According to r2SCANh, tetragonal YBiO4 [I4_1/amd] has a calculated Eg of 2.28 eV.